| crystal | case | theory | remark | reaction enthalpy at 298 K [eV] |
|---|---|---|---|---|
| reaction MoO2Br2(g) + 3 SiHCl3(g) + 5 H2(g) → MoSi2(s) + SiBr2(g) + 9 HCl(g) + 2 H2O(g) | - | ωB97M-V with measured sublimation enthalpies and rev-vdW-DF2's formation energy of the solid | this method missed its lab check | 4.39 |
| reaction 5 Ti(CH3)2Cp2(g) + 6 SiH3Cl(g) → Ti5Si3(s) + 10 CpH(g) + 3 SiH2Cl2(g) + 5 C2H4(g) + 6 H2(g) | - | CCSD(T) with measured sublimation enthalpies and rev-vdW-DF2's formation energy of the solid | - | 7.26 |
| reaction Pt(CH2CHCH2)2(g) + 1/2 O2(g) → Pt(s) + 2 CH2CCH2(g) + H2O(g) | - | ωB97M-V with measured sublimation enthalpies | this method missed its lab check | -1.27 |
| reaction CoCp2(g) + 1/3 (CH3)2NNH2(g) → Co(s) + 2 CpH(g) + 2/3 HCN(g) | - | ωB97M-V with measured sublimation enthalpies | this method missed its lab check | -0.06 |
| Rh(CH2CHCH2)(CO)2(g) + 7/2 O3(g) → Rh(s) + 5 CO2(g) + 5/2 H2O(g) | - | CCSD(T) with measured sublimation enthalpies | - | -29.90 |
| reaction Co(acac)3(g) + 4 SiH3Cl(g) → CoSi2(s) + 3 CH3CCH(g) + 2 SiCl2(g) + 6 CO(g) + 21/2 H2(g) | acac: acetylacetonate | ωB97M-V with measured sublimation enthalpies and rev-vdW-DF2's formation energy of the solid | this method missed its lab check | 12.19 |
| reaction Al(C2H5)3(g) + RuO4(g) → RuAl(s) + 3/2 C2H4(g) + 3/2 C2H6(g) + 2 O2(g) | - | CCSD(T) with measured sublimation enthalpies and rev-vdW-DF2's formation energy of the solid | - | 0.96 |
| gas-to-solid reaction forming one W(s) from WCl5(g) and 5/2 HCHO(g), with 5/2 CO(g) and 5 HCl(g) as by-products | - | CCSD(T) with measured sublimation enthalpies | - | -0.17 |
| reaction Ti(N(CH3)2)3Cp(g) + 1/3 Si3H8(g) → TiSi(s) + 3 CH3NCH2(g) + 5/2 C2H4(g) + 1/3 H2(g) | - | CCSD(T) with measured sublimation enthalpies and rev-vdW-DF2's formation energy of the solid | - | 3.57 |
| reaction Ir(C2H4)2Cp(g) + 5/2 CH3OH(g) → Ir(s) + 9/2 C2H4(g) + 5/2 HCHO(g) | - | ωB97M-V with measured sublimation enthalpies | this method missed its lab check | 2.52 |
| reaction TiCpCl3(g) + 7/2 SiH4(g) → TiSi2(s) + 3/2 SiCl2(g) + 5/2 C2H2(g) + 7 H2(g) | - | ωB97M(2) with measured sublimation enthalpies and rev-vdW-DF2's formation energy of the solid | the same calculation in ωB97M-V missed its lab check | 7.05 |
| the reaction Ni(dmap)2(g) + 3 SiH2Cl2(g) → NiSi2(s) + CH3N(CH3)CH2C(CH3)O(g) + CH3CHCH2(g) + CH3NCH2(g) + SiCl2(g) + H2(g) + 4 HCl(g) + H2O(g) | dmap: 1-dimethylamino-2-propoxide | ωB97M(2) with measured sublimation enthalpies and rev-vdW-DF2's formation energy of the solid | the same calculation in ωB97M-V missed its lab check | 5.36 |
| the reaction 1/2 [Cu(Me-amd)]2(g) + 1/2 B2H6(g) → Cu(s) + BH2N(C(CH3)(NCH3))(CH3)(g) + 1/2 H2(g) | Me-amd: N,N'-dimethylacetamidinate | ωB97M-V with measured sublimation enthalpies | this method missed its lab check | -1.09 |
| reaction Cu(P(CH3)3)(acac)(g) + 2 Al(CH3)3(g) → CuAl(s) + Al(acac)(CH3)2(g) + P(CH3)3(g) + 4 CH3(g) | acac: acetylacetonate | ωB97M-V with measured sublimation enthalpies and rev-vdW-DF2's formation energy of the solid | this method missed its lab check | 4.22 |
| reaction WOCl4(g) + 5/2 Si2H6(g) → WSi2(s) + 2 SiCl2(g) + SiO(g) + 15/2 H2(g) | - | CCSD(T) with measured sublimation enthalpies and rev-vdW-DF2's formation energy of the solid | - | -0.15 |
| reaction Ru(acac)2(CO)2(g) + 10/3 O3(g) → Ru(s) + 4 CO2(g) + 8 CO(g) + 7 H2(g) | acac: acetylacetonate | CCSD(T) with measured sublimation enthalpies | - | -19.40 |